DFT results

A Zn atom (bonded to 4 O; 3.17 Å from the defect) at interstitial H (charge -1; as a hydroxyl; nearest metals Zn at 2.3 Å, Zn at 2.5 Å, Ga at 2.6 Å, Zn at 2.6 Å and Ga at 2.7 Å) in amorphous InGaZnO4 was studied in r²SCAN (remark: not checked against measurements; a learned potential made the glass; metals trap two of the electrons, and in HSE06 such forms are almost never as stable as charge +1; without the cell's charged background, about 0.2 eV higher per unit of positive charge; with the core hole its sign may differ), where its initial-state Zn 1s binding energy relative to the average for zinc in the defect-free film equals 0.06 eV and its initial-state contribution to the Zn 1s binding energy shift, referenced to the same atom with no defect present equals 0.14 eV.